Simulation summary

amorphous In-Ga-O with In:Ga = 1:1, O atom (bonded to 1 In and 2 Ga; 3.90 Å from the defect) at interstitial H (charge -1; as H on metal; nearest metals Ga at 1.5 Å, In at 2.3 Å, Ga at 3.2 Å, In at 3.3 Å and Ga at 3.3 Å) by HSE06 on r²SCAN geometries (remark: such values missed their lab check; a learned potential made the glass; usually not the lowest form at this charge) => electric quadrupole coupling constant C_Q of the O-17 nucleus 4.84 MHz
amorphous In-Zn oxide (In:Zn = 1:5), O atom (bonded to 4 Zn; 3.56 Å from the defect) at an O vacancy (charge 0; the missing O was bonded to 2 In and 2 Zn; nearest metals In at 1.5 Å, Zn at 2.0 Å, In at 2.5 Å, Zn at 2.5 Å and Zn at 3.3 Å) by DFT (r2SCAN) (remark: such values missed their lab check; a learned potential made the glass; includes a lasting rearrangement of the glass) => electric quadrupole coupling constant C_Q of the O-17 nucleus 3.24 MHz, ηQ 0.59
amorphous Ga-Zn-O with Ga:Zn = 5:1, O atom (bonded to 2 Ga and 1 Zn; 3.03 Å from the defect) at interstitial H (charge +1; as a hydroxyl; nearest metals Ga at 2.4 Å, Zn at 2.5 Å, Zn at 2.5 Å, Ga at 2.6 Å and Ga at 2.8 Å) by DFT (r2SCAN) (remark: such values missed their lab check; a learned potential made the glass) => electric quadrupole coupling constant C_Q of the O-17 nucleus 5.77 MHz, ηQ 0.24
amorphous In-Ga-O with In:Ga = 3:1, O atom (of a hydroxyl; neighbours In at 2.14 Å (which has 6 O), In at 2.16 Å (5 O); H at 0.991 Å; 0.99 Å from the defect) at interstitial H (charge -1; as a hydroxyl; nearest metals Ga at 2.4 Å, In at 2.4 Å, In at 2.5 Å, In at 2.7 Å and In at 3.5 Å) by LAK on r²SCAN geometries (remark: such values missed their lab check; a learned potential made the glass; metals trap two of the electrons, and in HSE06 such forms are almost never as stable as charge +1; includes a lasting rearrangement of the glass; the sign means little, as η is near 1) => electric quadrupole coupling constant C_Q of the O-17 nucleus -4.95 MHz, ηQ 0.80
amorphous InGaZnO_x (In/Ga/Zn molar ratio 3/2/1), O atom (bonded to 1 In and 2 Ga; 2.72 Å from the defect) at an O vacancy holding one H (charge -1; as H on metal; the missing O was bonded to 2 In and 1 Ga; nearest metals In at 1.9 Å, In at 2.1 Å, Ga at 2.4 Å, Ga at 3.3 Å and Ga at 3.4 Å) by LAK on r²SCAN geometries (remark: such values missed their lab check; a learned potential made the glass; it may ionize in a larger cell; metals trap two of the electrons, and in HSE06 such forms are almost never as stable as charge +1) => electric quadrupole coupling constant C_Q of the O-17 nucleus 5.06 MHz
amorphous In-Ga-O with In:Ga = 1:5, O atom (bonded to 3 Ga; 3.39 Å from the defect) at interstitial H (charge -1; as a hydroxyl; nearest metals Ga at 2.5 Å, Ga at 2.5 Å, Ga at 2.6 Å, Ga at 2.6 Å and Ga at 3.0 Å) by DFT (r2SCAN) (remark: such values missed their lab check; a learned potential made the glass; metals trap two of the electrons, and in HSE06 such forms are almost never as stable as charge +1) => electric quadrupole coupling constant C_Q of the O-17 nucleus 6.05 MHz, ηQ 0.14
amorphous InGaZnO_x (In/Ga/Zn molar ratio 2/3/1), O atom (bonded to 2 In and 1 Ga; 2.88 Å from the defect) at interstitial H (charge -1; as H on metal; nearest metals In at 1.8 Å, In at 2.1 Å, Ga at 2.7 Å, Ga at 2.8 Å and In at 3.2 Å) by DFT (r2SCAN) (remark: such values missed their lab check; a learned potential made the glass; the structure isn't a minimum in HSE06; usually not the lowest form at this charge; includes a lasting rearrangement of the glass) => electric quadrupole coupling constant C_Q of the O-17 nucleus 4.88 MHz, ηQ 0.32
amorphous Ga-Zn oxide (Ga:Zn = 1:2), O atom (bonded to 4 Zn; to 1 Ga and 2 Zn without the defect; 3.64 Å from the defect) at interstitial H (charge -1; as a hydroxyl; nearest metals Ga at 2.4 Å, Ga at 2.5 Å, Zn at 2.8 Å, Ga at 2.8 Å and Zn at 3.3 Å) by DFT (r2SCAN) (remark: such values missed their lab check; a learned potential made the glass; it may ionize in a larger cell; metals trap two of the electrons, and in HSE06 such forms are almost never as stable as charge +1; includes a lasting rearrangement of the glass) => electric quadrupole coupling constant C_Q of the O-17 nucleus 2.93 MHz, ηQ 0.61
amorphous Ga-Zn-O with Ga:Zn = 1:1, O atom (bonded to 2 Ga and 1 Zn; 2.62 Å from the defect) at interstitial H (charge -1; as a hydroxyl; nearest metals Zn at 2.2 Å, Zn at 2.5 Å, Ga at 2.7 Å, Ga at 2.8 Å and Ga at 3.0 Å) by LAK on r²SCAN geometries (remark: such values missed their lab check; a learned potential made the glass; metals trap two of the electrons) => electric quadrupole coupling constant C_Q of the O-17 nucleus 4.58 MHz
amorphous InGaZnO_x (In/Ga/Zn molar ratio 1/2/1), O atom (bonded to 3 In at 2.04 to 2.07 Å), quenched structure 8, no defects by r²SCAN with semicore states (remark: such values missed their lab check; a learned potential made the glass) => electric quadrupole coupling constant C_Q of the O-17 nucleus 3.77 MHz
amorphous In-Zn-O with In:Zn = 1:1, O atom (bonded to 1 In and 2 Zn; 2.98 Å from the defect) at an O vacancy (charge +2; the missing O was bonded to 2 In and 2 Zn; nearest metals In at 2.4 Å, In at 2.7 Å, Zn at 2.7 Å, Zn at 2.7 Å and Zn at 2.7 Å) by HSE06 on r²SCAN geometries (remark: such values missed their lab check; a learned potential made the glass) => electric quadrupole coupling constant C_Q of the O-17 nucleus -4.17 MHz
amorphous In-Ga-O with In:Ga = 2:1, O atom (bonded to 3 In and 1 Ga; to 2 In and 1 Ga without the defect; 2.74 Å from the defect) at an O vacancy with one H 2.6 Å away (charge -1; as H on metal; the missing O was bonded to 2 In and 1 Ga; the metals nearest to the vacant site are In at 1.4 Å, In at 1.9 Å, Ga at 2.2 Å, In at 3.4 Å and In at 3.4 Å) by HSE06 on r²SCAN geometries (remark: such values missed their lab check; a learned potential made the glass; metals trap two of the electrons, and in HSE06 such forms are almost never as stable as charge +1; the sign means little, as η is near 1) => electric quadrupole coupling constant C_Q of the O-17 nucleus 2.87 MHz